Calculated properties

Task: estimate the MGGAC result for orthorhombic LaMn2SiN in Cmcm, no. 63.
Answer: max. atomic spin moment ms 3.652 μB

Task: estimate the optPBE-vdW result for monoclinic C18H19F2FeN6O3S2 in Cc, no. 9.
Answer: max. atomic spin moment ms 0.837 μB